At the harmonic transition-state theory on optB88-vdW//rev-vdW-DF2 level, the bond scission of adsorbed CH2CH that gives C2H2* and H* on ruthenium (0001) (remark: the same calculation in rev-vdW-DF2 missed its lab check on barriers) shows a log10 of the forward rate constant in s⁻¹ at 200 °C of 9.4, a log10 of the forward rate constant in s⁻¹ at 300 °C of 10.1, a log10 of the forward rate constant in s⁻¹ at 400 °C of 10.5 and a lg(k_rev/s⁻¹) at 300 °C, site-normalised, unit coverages of 5.2. At the harmonic transition-state theory on r²SCAN+rVV10//rev-vdW-DF2 level, the bond scission of adsorbed Mo(C2H5)F that gives Mo(C2H5)* and F* on molybdenum (110) (remark: the same calculation in rev-vdW-DF2 missed its lab check on barriers) shows a log10 of the forward rate constant in s⁻¹ at 200 °C of 5.4, a log10 of the forward rate constant in s⁻¹ at 300 °C of 6.7, a log10 of the forward rate constant in s⁻¹ at 400 °C of 7.6 and a lg(k_rev/s⁻¹) at 300 °C, site-normalised, unit coverages of 10.9. At the harmonic transition-state theory on r²SCAN+rVV10//rev-vdW-DF2 level, the reaction RhO(MeCp)* → Rh(MeCp)* + O* on Rh(111) (remark: the same calculation in rev-vdW-DF2 missed its lab check on barriers; the slab's lower magnetic state isn't used) shows a log10 of the forward rate constant in s⁻¹ at 200 °C of 11.5, a log10 of the forward rate constant in s⁻¹ at 300 °C of 11.8, a log10 of the forward rate constant in s⁻¹ at 400 °C of 12.0 and a lg(k_rev/s⁻¹) at 300 °C, site-normalised, unit coverages of 9.0. According to harmonic transition-state theory on RPBE//rev-vdW-DF2, the reaction Ir(EtCp)(CO)2* + O* → Ir(EtCp)(CO)* + CO2* on Ir(111) (remark: only an estimate, as no saddle converged) has a common logarithm of the rate constant of the forward reaction in s⁻¹ per site, at 200 °C and unit coverages of 11.3, a common logarithm of the rate constant of the forward reaction in s⁻¹ per site, at 300 °C and unit coverages of 11.8, a common logarithm of the rate constant of the forward reaction in s⁻¹ per site, at 400 °C and unit coverages of 12.2 and a lg(k_rev/s⁻¹) at 300 °C, site-normalised, unit coverages of 2.2.